DFT results

Q: What does r²SCAN give for a (110) slab of tetragonal Mn4SiBi2 in I4/mcm?
A: The work function is 4.7 eV.

Task: estimate the r²SCAN result for a (110) slab of monoclinic intermetallic FePd13 in C2/m.
Answer: work function 4.8 eV

Q: What does r²SCAN give for the (111) surface of AcAl2 in Fd-3m?
A: The work function is 2.6 eV.

Q: What does r²SCAN give for a (100) slab of orthorhombic intermetallic Pt5Ga3 in Cmmm?
A: The work function is 4.5 eV.